First-principles data

MACE-MPA-0 (machine-learned potential) run on ZnMn4N3 in P63/mmc, hexagonal finished: incompressibility = 124 GPa